Calculated properties

Within DFT (PBEsol), CsRbAgAuSSe (P1, no. 1) (remark: doubtful: it relaxed to a cell whose proportions differ from the given one's by over 8%) is found to have a directionally averaged hole effective mass (harmonic mean) of 0.457 mₑ and a mixing energy relative to CsRbAg2SSe and CsRbAu2SSe in the Amm2 structure of -8.662 meV/atom. RaCd2P2 (P-3m1, no. 164) was studied in r2SCAN meta-GGA, where its directionally averaged hole effective mass (harmonic mean) equals 0.191 mₑ. Within r2SCAN+rVV10, a sheet of CoSb2O3Br2 (P-1) (2 layers) (remark: not the ground state) is found to have a directionally averaged hole effective mass (harmonic mean) of 1.434 mₑ and a max. atomic spin moment ms of 2.546 μ_B. Within DFT (PBEsol), Mg4In2AsPN8 (Pm, no. 6) (remark: doubtful) is found to have a directionally averaged hole effective mass (harmonic mean) of 1.614 mₑ. KGeO6I (P312, no. 149) was studied in r2SCAN meta-GGA (remark: doubtful), where its directionally averaged hole effective mass (harmonic mean) equals 4.942 mₑ. BaAg2F12 (P-4m2, no. 115) was studied in r2SCAN+D3(BJ) (remark: doubtful), where its directionally averaged hole effective mass (harmonic mean) equals 3.370 mₑ. Ge2BiSb3Te8 (Cm) was studied in r2SCAN+rVV10, where its directionally averaged hole effective mass (harmonic mean) equals 0.275 mₑ. Hf4Ni4Al2SbAs (I-4, no. 82) was studied in r2SCAN meta-GGA (remark: doubtful), where its directionally averaged hole effective mass (harmonic mean) equals 0.900 mₑ. Within r2SCAN meta-GGA, Sc6InGaAl4N12 (Cm) is found to have a directionally averaged hole effective mass (harmonic mean) of 0.979 mₑ and a mixing energy relative to Sc3GaAl2N6 and Sc3InAl2N6 in the P3m1 structure of -3.302 meV/atom. A sheet of InGa2TeSe2 (Cm) (1 layer) was studied in r2SCAN+D3(BJ), where its directionally averaged hole effective mass (harmonic mean) equals 0.253 mₑ. A sheet of RhTeCl (C2/m) (3 layers) was studied in r2SCAN+D3(BJ), where its directionally averaged hole effective mass (harmonic mean) equals 3.025 mₑ. Within r2SCAN+D3(BJ), BeCd4SSe4 (R3m, no. 160) is found to have a directionally averaged hole effective mass (harmonic mean) of 0.335 mₑ.